ZrTi$_{3}$Ta$_{4}$Si$_{4}$ [I4mm] by PBEsol => atomic volume 17 Å³ per atom
VCrNi$_{10}$ [C2/m] by optB86b-vdW => magnetic moment per atom 0.1 μB per atom
Sc$_{2}$TiGaO [P4/mmm] by SevenNet-0 (machine-learned potential) (remark: doubtful: it relaxed to a cell whose proportions differ from the given one's by over 8%) => G$_{H}$ 52.47 GPa, isotropic Young's modulus in the Voigt–Reuss–Hill (VRH) scheme 133.3 GPa, elastic tensor component C$_{11}$ 207.8 GPa, elastic tensor component C$_{12}$ 50.32 GPa, elastic tensor component C$_{13}$ 50.45 GPa, elastic tensor component C$_{33}$ 159.0 GPa
TaV2Si6 [C222] by PET-OMat-S (machine-learned potential) => B$_{0}$ 174 GPa
Ga$_{3}$Al$_{3}$Sb$_{5}$As [P3m1] by PBEsol (remark: without LO-TO splitting) => highest phonon wavenumber at q = 0 (without LO–TO splitting) 326 1/cm
ordered In$_{0.5}$Al$_{0.5}$P [P-4m2], under 1 GPa pressure by HSE06 => lowest zone-centre optic mode frequency (negative when imaginary) 64.54 1/cm
CuIn$_{2}$AsS$_{2}$ [I-4m2] by PBEsol => atomic volume 23 Å³ per atom
PtSnSeS2 [C2/m], -2.25% biaxial strain in the (010) plane, other dimensions held by HISS => calculated smallest direct gap 2.352 eV